Computed values

DFT-PBEsol predicts that MgScSe2I (I-4m2, No. 119) (+1.5% shear deformation between [001] and [100]) has an energy relative to the unstrained cell of 0.219 meV/atom and a shear stress of 0.161 GPa.